Calculated properties

LaGaGe [#156], Cu_Ga center, 1/8 substitution / MS0 / computed E_LUMO − E_HOMO 0.000 eV
Co₄ZnAl₅ [#123], (110) surface, thickness t = 4.0 Å / r2SCAN meta-GGA / density of states N(E) averaged over approximately E_F ± 0.2 eV 0.874 states/eV per atom
CrPd14Ag [P4/mmm], Ni substituting for Pd (site 1 of 5), 1 in 28 / r2SCAN meta-GGA (remark: doubtful) / total magnetic moment per cell 5.761 Bohr magnetons
K2SrSnBr6 [R3], Pb substituting for Sn, 1 in 4 / r2SCAN meta-GGA / cell parameter a 8.040 Å / c lattice constant 20.43 Å / avg. dopant–NN distance (6 neighbors) 3.035 Å / ΔV/V (per-atom volumes) 0.433 %